{"compound": "cubic Zn3MgSe4", "space_group": "P-43m, no. 215", "system": "C substituting for Se, atomically ordered alloy", "method": "DD-RSH-CAM", "minimum C–Se interatomic distance in charge state +1 [Å]": 1.95, "off-center displacement of C (charge state +1) [Å]": 1.27, "minimum C–Zn interatomic distance in charge state 0 [Å]": 2.08, "off-center displacement of C (charge state 0) [Å]": 0.12, "minimum C–Zn interatomic distance in charge state -1 [Å]": 2.01, "off-center displacement of C (charge state -1) [Å]": 0.11}